First-principles data

With SCAN+rVV10, we obtain for the point defect In_i⁰ in indium gallium nitride (In6GaN7) (No. 44) (vs. pure elements, 28 atoms/cell) (remark: doubtful: it includes the strain energy of another functional's geometry) a formation energy of 5.67 eV.
With optB88-vdW, we obtain for a neutral N vacancy (site 4 of 7) in InGa2Al4N7 (R3m) (42-atom cell, from the pure elements) (remark: doubtful: it includes the strain energy of another functional's geometry) a formation energy of 4.89 eV.
With PET-MAD-S 1.6 (machine-learned potential), we obtain for a neutral V vacancy (site 1 of 3) in HfTa2V3C6 (P4mm) (48-atom cell, from the pure elements) a formation energy of 4.23 eV.
With PBEsol, we obtain for the point defect V_Pt⁰ in intermetallic Ca2PtPd3Al4 (No. 115) (vs. pure elements, 40 atoms/cell) a formation energy of 1.97 eV.
With r2SCAN, we obtain for the point defect V_F⁰ (next to 1 Ag) in strontium silver bismuth fluoride (SrAg2BiF8) (No. 2) (vs. pure elements, 36 atoms/cell) a formation energy of 1.80 eV.
With HSE06+D3(BJ), we obtain for the point defect Ga_In⁰ (site 1 of 2) in In2Ga6Se7S (No. 156) (vs. pure elements, 48 atoms/cell) (remark: doubtful: it includes the strain energy of another functional's geometry) a formation energy of -0.27 eV.
With PBEsol, we obtain for the point defect V_Cu⁰ (11-fold site) in intermetallic TiCu2Al3 (No. 6) (vs. pure elements, 24 atoms/cell) a formation energy of 1.54 eV.
With PET-MAD-S 1.6 (machine-learned potential), we obtain for the point defect C_i⁰ in Sc5SbTe4 (No. 87) (vs. pure elements, 30 atoms/cell) a formation energy of 1.64 eV.
With r²SCAN+D4, we obtain for the point defect V_As⁰ (site 3 of 8) in gallium aluminum arsenide (GaAl3As4) (No. 8) (vs. pure elements, 32 atoms/cell) a formation energy of 4.32 eV.
With PBEsol, we obtain for a neutral As-on-P antisite (next to 1 As and 4 Mo) in Mo2P3As (Cm) (36-atom cell, from the pure elements) a formation energy of 0.85 eV.
With r²SCAN+D3(BJ), we obtain for a neutral O interstitial in In7GaAs6Sb2 (Pm) (32-atom cell, from the pure elements) a formation energy of -1.22 eV.
With r²SCAN+rVV10, we obtain for a neutral Sn-on-Ta antisite in TaSnSSe3 (P3m1) (24-atom cell, from the pure elements) (remark: doubtful: it includes the strain energy of another functional's geometry) a formation energy of 1.41 eV.
Calculations on the point defect Ga_Sn⁰ in intermetallic LaCu2GaSn (No. 129) (vs. pure elements, 30 atoms/cell) with HSE06 (remark: doubtful: it includes the strain energy of another functional's geometry) yield a formation energy of 0.20 eV.
With SCAN, we obtain for a neutral O interstitial in WCr4 (I4/m) (25-atom cell, W-rich) (remark: doubtful: it includes the strain energy of another functional's geometry) a formation energy of -1.06 eV.
Calculations on a neutral Au vacancy (13-fold site) in Au4CuGa2 (Pbam) (28-atom cell, from the pure elements) with vdW-DF3-opt2 (remark: doubtful: it includes the strain energy of another functional's geometry) yield a formation energy of 0.50 eV.
With SOGGA, we obtain for the point defect V_K⁰ in K2TeBr4I2 (No. 12) (vs. pure elements, 36 atoms/cell) (remark: doubtful: it includes the strain energy of another functional's geometry) a formation energy of 4.08 eV.
Calculations on a neutral Ga-on-Co antisite in FeCoGa (I4mm) (27-atom cell, from the pure elements) with PBEsol yield a formation energy of 0.98 eV.
With vdW-DF2, we obtain for the point defect V_Ba⁰ in intermetallic Ba2Au (No. 139) (Ba-rich environment, 27 atoms per supercell) (remark: doubtful: it includes the strain energy of another functional's geometry) a formation energy of 0.81 eV.
Calculations on the point defect V_Cd⁰ (site 1 of 2) in Cd2SnGeAs4 (No. 82) (vs. pure elements, 32 atoms/cell) with r2SCAN (remark: doubtful) yield a formation energy of 2.37 eV.
With PBEsol, we obtain for a neutral Zr vacancy (site 3 of 3) in HfZr5C5 (P-1) (33-atom cell, from the pure elements) a formation energy of 6.92 eV.
Calculations on the point defect V_Se⁰ in Y4TeSe2 (No. 166) (vs. pure elements, 28 atoms/cell) with r²SCAN+SOC (remark: doubtful: it includes the strain energy of another functional's geometry) yield a formation energy of 4.57 eV.
With PBEsol, we obtain for a neutral Nb vacancy in NbWMo2Si8 (P4/mmm) (48-atom cell, from the pure elements) a formation energy of 4.55 eV.
With r²SCAN+D3(BJ)-ATM, we obtain for the point defect V_Na⁰ in cesium sodium thallium fluoride (Cs2NaTlF6) (No. 225) (vs. pure elements, 40 atoms/cell) a formation energy of 7.06 eV.
With MACE-MPA-0 (machine-learned potential), we obtain for the point defect V_O⁰ in Lu5Si3O (No. 69) (vs. pure elements, 36 atoms/cell) a formation energy of 6.48 eV.
With PBEsol, we obtain for the point defect O_i⁰ in lanthanum scandium aluminum oxide (La2ScAlO6) (No. 146) (vs. pure elements, 30 atoms/cell) a formation energy of 0.29 eV.
Calculations on the point defect V_In⁰ (4-fold site) in intermetallic RbIn4 (No. 139) (In-rich environment, 25 atoms per supercell) with PET-MAD-S 1.6 (machine-learned potential) yield a formation energy of 0.94 eV.
With r2SCAN, we obtain for the point defect v_V⁰ (site 2 of 3) in intermetallic V6WMo (No. 123) (vs. pure elements, 32 atoms/cell) a formation energy of 3.06 eV.
With LDA, we obtain for the point defect Cu_i⁰ in Si4CGe3 (No. 5) (vs. pure elements, 64 atoms/cell) (remark: doubtful: it includes the strain energy of another functional's geometry) a formation energy of 1.33 eV.
With vdW-DF3-opt2, we obtain for the point defect V_Au⁰ (9-fold site) in intermetallic SrMg6Au4 (No. 187) (vs. pure elements, 33 atoms/cell) (remark: doubtful: it includes the strain energy of another functional's geometry) a formation energy of 2.16 eV.
Calculations on the point defect V_N⁰ in InGaNAs (No. 25) (vs. pure elements, 32 atoms/cell) with HSE06 (remark: doubtful: it includes the strain energy of another functional's geometry) yield a formation energy of 0.47 eV.
With SevenNet-l3i5 (machine-learned potential), we obtain for a neutral Ag-on-In antisite in AuAg6In2 (C2/m) (36-atom cell, from the pure elements) a formation energy of 0.30 eV.
Calculations on the point defect H_i⁰ in intermetallic LaCoNi (No. 187) (vs. pure elements, 24 atoms/cell) with r2SCAN (remark: doubtful: it includes the strain energy of another functional's geometry) yield a formation energy of -0.35 eV.